Computed values

* ScCoNiGe2 (space group I-4m2), (100) surface, 3.8 Å film: GGA-PBEsol (remark: doubtful) highest spin magnetic moment among all atomic sites 0.000 μB
* tetragonal SrPd₂P₄ (space group I4/mmm), (100) surface, d_slab = 6.9 Å: PET-OMAD-S (machine-learned potential) specific surface energy 0.67 J m-2
* rhombohedral La₈PtAs₃Te₄ (space group R-3m), neutral Te-site vacancy (site 2 of 2), calculated in a cell of 32 atoms: optB88-vdW DOS within ~0.4 eV of E_F 0.673 states/eV per atom
* LaZn4 (space group Cmcm), (100) surface, 9.4 Å film: HSE vacuum work function 3.80 eV
* rhombohedral K₂InBiBr₆ (space group R3), Ti substituting for Bi, 1 out of 4: r²SCAN+rVV10 net μ_spin per cell 1 μB, highest spin magnetic moment among all atomic sites 0.930 μB
* cubic PdCuAl₂ (space group Fm-3m), Au substituting for Pd, 1 out of 8: r²SCAN substitution energy 1.38 eV
* monoclinic Y₄Ni₂Si₃Ge (space group Cm): r²SCAN (remark: doubtful: it includes the strain energy of another functional's geometry) mixing energy relative to Y₂NiSi₂ and Y₂NiGe₂ in the C2/m structure -2.147 meV per atom
* Sc2C (space group P-3m1), Cd substituting for Sc, 1 in 18: r²SCAN+SOC DOS within ~0.4 eV of E_F 0.658 states/eV per atom
* rhombohedral Ti₄C (space group R-3m): HSE calculated energy band gap 0.00 eV
* rhombohedral CuO₂Br (space group R-3m), (11-20) surface, d_slab = 9.4 Å: GGA-PBEsol calculated energy band gap 0.00 eV
* monoclinic AuAsTe (space group C2/m), (100) surface, d_slab = 11.5 Å: r²SCAN DOS within ~0.2 eV of E_F 0.136 states/eV per atom
* orthorhombic Zn₃S₂Te (space group Imm2), neutral Zn-site vacancy (next to 3 S and 1 Te), calculated in a cell of 30 atoms: r²SCAN+D3(BJ) calculated largest spacing between adjacent energy levels near the Fermi level 1.930 eV, calculated occupied-unoccupied gap 0.000 eV
* HoCuAs2 (space group P4/nmm): r²SCAN magnetic moment 0.98 Bohr magnetons per atom
* WFe4Zn (space group F-43m): r²SCAN a-axis length 6.691 Å
* trigonal Au₃In₄Bi₃ (space group P3m1), Cu substituting for Au (next to 3 Au and 4 In), 1 out of 9: GGA-PBEsol DOS within ~0.4 eV of E_F 0.415 states/eV per atom
* Hf2Co3Ge (space group P63/mmc), (10-10) surface, 8.6 Å film: HSE vacuum work function 3.99 eV
* monoclinic V₅Al₂ (space group C2/m), (001) surface, d_slab = 19.9 Å: GGA-PBEsol specific surface energy 2.66 J m-2
* hexagonal YbAuSb (space group P6₃mc), (10-10) surface, d_slab = 16.1 Å: GGA-PBEsol (remark: doubtful: the average over energy may be far from the value at the Fermi level itself, and can even change the other way) DOS within ~0.2 eV of E_F 2.565 states/eV per atom
* orthorhombic Al₄PAs₂Sb (space group Amm2), neutral P on the Al site (next to 2 As and 2 P), calculated in a cell of 32 atoms: r²SCAN+D3(BJ)-ATM calculated largest spacing between adjacent energy levels near the Fermi level 0.572 eV, calculated occupied-unoccupied gap 0.572 eV
* rhombohedral RuNi₃Si₄ (space group R3), Ge substituting for Si (next to 6 Ni, 1 Ru and 6 Si), 1 out of 16: r²SCAN DOS within ~0.4 eV of E_F 0.292 states/eV per atom
* Ca4LuB3O10 (space group Cm), Ge substituting for B (site 2 of 2), 1 in 6: GGA-PBEsol net μ_spin per cell 1 μB, highest spin magnetic moment among all atomic sites 0.122 μB
* monoclinic Ca₃CdZn₂N₂As₂ (space group Pm): PET-MAD-S 1.6 (machine-learned potential) mean atomic volume 18.7 Å³ per atom
* tetragonal Pd₂AuCu₃ (space group P4/mmm), (110) surface, d_slab = 6.4 Å: r²SCAN specific surface energy 1.45 J m-2
* cubic Sr₂ZrMnO₆ (space group Fm-3m): mBJ (remark: not the ground state) highest spin magnetic moment among all atomic sites 2.548 μB